Si3Ge2C3 in Cmm2 by WC (remark: doubtful: it includes the strain energy of another functional's geometry) => enthalpy of mixing ΔH<sub>mix</sub> from the P-43m end members Si<sub>5</sub>C<sub>3</sub> and Ge<sub>5</sub>C<sub>3</sub> 26.78 meV/atom